DFT results

Task: estimate the r²SCAN result for GeY$_2$ in P-62m.
Answer: total magnetic moment per atom 0.66 Bohr magnetons per atom

Task: estimate the r2SCAN+rVV10 result for C$_{11}$H$_9$Br$_3$Cu$_2$N$_2$O$_2$ in P-1.
Answer: electron effective mass m$_e$* (3° off the b-axis) 5.5 mₑ, conduction-band effective mass 6° off the bc-plane normal 12 mₑ and electron m* at 16° relative to the c axis 39 mₑ

Q: What does HSE give for Ag$_4$BrCl$_6$ in Cm?
A: The calculated minimum direct band gap is 0.57 eV.

Task: estimate the r²SCAN result for Hf3Ti2Al4 in C2/m (remark: metallic, and in good metals electrons carry most of the heat).
Answer: K/G 1.54, compressional wave velocity 5.41 km s⁻¹, shear wave velocity 3.19 km s⁻¹, Debye velocity 3.53 km s⁻¹, Debye temperature 400 K and theoretical minimum κ$_L$ 0.95 W/(m K)